At the r²SCAN level, the zinc scandium oxide Zn2Sc2O5 (space group R3m, no. 160) shows a volume per atom of 12.2 Å3/atom.

At the HSE06+D3 level, the Rh-Pd-Cu-Be compound RhPdCu3Be5 (space group R3m, no. 160) shows a crystal density of 7.66 g/cm^3 and an energy above the convex hull of competing phases of 51 meV per atom.

At the r²SCAN level, the (131) surface of calcium protactinium nitride Ca2PaN3 (space group C2/c, no. 15) shows a surface formation energy of 0.89 J/m².

According to r²SCAN, the Nb-Tc-Ir compound Nb5Tc4Ir (space group P4/mmm, no. 123) has an incompressibility of 254 GPa.

At the r²SCAN level, the titanium molybdenum gold carbide Ti3Mo2Au3C4 (space group P-3m1, no. 164) (rich: C) shows a surface energy γ of the lowest-energy face in its most stable termination at the carbon-rich limit of 0.97 J/m² and a work function of the most stable termination of the lowest-energy surface in the C-rich limit of 4.94 eV.

According to r²SCAN, CsAlO2 (cesium aluminate) (space group Fd-3m, no. 227) has a crystal density of 4.75 g/cm^3, an energy above the convex hull of competing phases of -161 meV per atom and a crystal binding energy relative to isolated atoms of 5.26 eV per atom.

According to r²SCAN, Mn12Al14Pb3 (space group P4/mmm) has a computed electronic band gap of 0.00 eV.

At the r2SCANh level, Al8PdCd7Cu8S24 (space group Cm, no. 8) shows a computed electronic band gap of 0.29 eV.

According to r²SCAN, the (11-20) surface of VRu3Ir2 (space group P-62m) has a surface formation energy of 2.97 J/m².

At the r2SCAN+U level, the lead nickel oxide PbNi2O3 (space group P4/nmm, no. 129) shows a crystal density of 7.90 g/cm^3.

According to r²SCAN, the Sc8CN3 (0001) surface (space group R-3m, no. 166) (remark: on (0001), next to Sc) has a r2SCAN energy of H2 fragments coadsorbed on neighboring sites of -2.25 eV.

According to r2SCAN+U+rVV10, the lanthanum copper oxide LaCu2O4 (space group C2/c, no. 15) has a volume per atom of 11.9 Å3/atom.

According to r²SCAN, pyrochlore Sc2Mn2O7 has a shear modulus μ of 132 GPa and an elastic modulus (E) of 333 GPa.

According to r2SCAN+U, Mg24CrV5O30 (space group P-1) has an incompressibility of 169 GPa.

At the r²SCAN level, the scandium aluminum oxide Sc3AlO6 (space group R3, no. 146) shows a crystal density of 3.97 g/cm^3, an energy above the convex hull of competing phases of 69 meV per atom and a crystal binding energy relative to isolated atoms of 6.92 eV per atom.

At the RPBE level, the (10-11) surface of La-Ir compound La4Ir11 (space group P-3m1, no. 164) (slab: large) shows a RPBE-calculated nitrogen adsorption energy ΔE_N* of -1.04 eV, a RPBE-calculated oxygen adsorption energy ΔE_O* of -0.66 eV and a ΔE_N* − ΔE_O* (RPBE) of -0.38 eV.